AlH2(N(CH3)2) adsorbed on Al/Rh-terminated RhAl(110) by rev-vdW-DF2 -> nearest surface Rh distance from adsorbate Al 2.43 angstrom, shortest bond from adsorbate Al to surface Al 2.92 angstrom, nearest surface Rh distance from adsorbate H 1.65 angstrom, d(Al–N) in the adsorbate 1.78 angstrom, d(C–N) in the adsorbate 1.46 angstrom, longest aluminum-hydrogen bond length in the adsorbate 2.00 angstrom